Simulation summary

| Crystal | Space group | Case | Method | Substitution energy [eV] |
|---|---|---|---|---|
| magnesium cyanamide | No. 166 | Bi substituting for Mg, 1/8 substitution | PET-OMat-S (machine-learned potential) | 4.77 |
| V2WNb3C6 | No. 6 | Zr substituting for Nb (site 3 of 3), 1/6 substitution | PET-MAD-S 1.6 (machine-learned potential) | -0.75 |